Simulation summary

Crystal, Symmetry, System, Method, Remark, Result
low quartz (SiO2), -, "pair made of phosphorus at the silicon position and phosphorus at the silicon position, charge +1, spin 1/2, about C1 symmetry, nucleus: O with 1 P at 1.60 Å and 1 Si at 1.64 Å, 1.6 Å from the atom with the most spin", r2SCAN on HSE06 geometries, this charge is never the stable one; in a test radical the isotropic part was over 25% off the all-electron value, "isotropic part of the ¹⁷O hyperfine tensor -113 MHz; oxygen-17 anisotropic hyperfine constant b, defined by A∥ = a + 2b -26.7 MHz"
monoclinic HfO2, "P2_1/c, #14", "oxygen–hafnium divacancy, charge -3, spin 1/2, on the O site with 3 Hf at a mean 2.08 Å, about C1 symmetry, nucleus: O with 3 Hf at 2.05 to 2.11 Å, 2.11 Å from the atom with the most spin", DD-PBE0 on HSE06 geometries, -, "isotropic part of the ¹⁷O hyperfine tensor -7.78 MHz; oxygen-17 anisotropic hyperfine constant b, defined by A∥ = a + 2b -3.80 MHz; ¹⁷O nuclear quadrupole coupling e²Qq/h -1.10 MHz; Voronoi spin population of the atom 0.062 electrons"